DFT results

At the hybrid DFT (HSE06) level, KFeF6 in R-3 shows a mh* (harmonic average over directions) of 6.306 mₑ and a largest local magnetic moment (spin contribution) of 2.788 Bohr magnetons.
At the optB86b-vdW level, Kr in P63/mmc (remark: doubtful) shows a mh* (harmonic average over directions) of 3.117 mₑ.
At the TASK level, CdS2O7 in P-1 (remark: doubtful) shows a mh* (harmonic average over directions) of 3.473 mₑ.
At the DFT (r2SCAN) level, BeTe in F-43m shows a mh* (harmonic average over directions) of 0.285 mₑ.
At the DFT-PBEsol level, CsCdN3O6 in R3 (remark: doubtful) shows a mh* (harmonic average over directions) of 1.433 mₑ.
At the BLYP+D3(BJ) level, Mg2SnSe4 in I-42m shows a mh* (harmonic average over directions) of 0.598 mₑ, a Hill shear modulus of 15.89 GPa, a Hill-averaged Young's modulus of 41.77 GPa, an elastic stiffness c11 of 47.45 GPa and an elastic stiffness c12 of 26.35 GPa.
According to DFT-PBEsol, Bi2WO6 in C2/m (-3% biaxial (100) strain at constant perpendicular cell length) (remark: doubtful) has a mh* (harmonic average over directions) of 2.181 mₑ.
At the SOGGA11 level, Hg3BeS4 in Amm2 shows a mh* (harmonic average over directions) of 0.344 mₑ, a Hill shear modulus of 15.99 GPa, a Hill-averaged Young's modulus of 42.63 GPa, a polycrystalline Poisson's ratio ν (Hill average) of 0.333 and a polycrystalline P-wave velocity of 3.208 km/s.